Calculated properties

compound & symmetry & system & method & remark & result \\
\hline
rhombohedral ordered MnS$_{0.5}$Te$_{0.5}$ & R3m & - & revTPSS & - & density of states within about 0.2 eV of the Fermi energy 0.362 states/eV per atom; avg. Fermi velocity v$_F$ 1.904 10⁵ m/s; spin polarization near E$_F$ -45.58 %; maximum spin magnetic moment on a single atom 4.369 μB \\
Ge2InSbTe5 & P3m1 & -3% uniaxial strain along [1-100] & rVV10 & doubtful & density of states within about 0.2 eV of the Fermi energy 0.325 states/eV per atom \\
orthorhombic VW & Cmmm & - & MS2 & - & density of states within about 0.2 eV of the Fermi energy 0.914 states/eV per atom; avg. Fermi velocity v$_F$ 4.864 10⁵ m/s \\
monoclinic ordered NiGe$_{0.25}$Si$_{0.75}$ & Pm & uniaxial [010] strain of -1% & DFT (r2SCAN) & - & density of states within about 0.2 eV of the Fermi energy 0.270 states/eV per atom \\
HfWTi2Si4 & Pm & - & DFT (PBEsol) & - & density of states within about 0.2 eV of the Fermi energy 0.563 states/eV per atom \\
zinc blende FeN & - & - & DFT (r2SCAN) & - & density of states within about 0.2 eV of the Fermi energy 0.579 states/eV per atom; avg. Fermi velocity v$_F$ 4.020 10⁵ m/s \\
tetragonal ZrWTe$_8$ & P422 & - & DFT (PBE) & - & density of states within about 0.2 eV of the Fermi energy 0.305 states/eV per atom \\
cubic WAg & Pm-3m & - & DFT (LDA) & - & density of states within about 0.2 eV of the Fermi energy 1.208 states/eV per atom; avg. Fermi velocity v$_F$ 3.990 10⁵ m/s \\